When CH3CH2OH* → CH2CH2OH* + H* on Ir(111) already carrying 2.9 × 10¹⁴ CH2CHCH2/cm² (surface cell area 1.03 nm²) is calculated with r2SCAN+rVV10//rev-vdW-DF2 (remark: the same calculation in rev-vdW-DF2 missed its lab check on clean surfaces' barriers; any barrier to entering the layer is left out), the Ea,app (from the gas-phase reactant) is 0.08 eV.

We ran r2SCAN+rVV10//rev-vdW-DF2 on the surface reaction SiH3N(CH3)2* → N(CH3)2* + SiH3* on NiSi(111) (Ni/Si termination) precovered with 0.6 iPr-dad/nm² (1.54 nm² cell, iPr-dad: 1,4-diisopropyl-1,4-diazabutadiene) (remark: the same calculation in rev-vdW-DF2 missed its lab check on clean surfaces' barriers) and found that its Ea,app (from the gas-phase reactant) is -1.52 eV.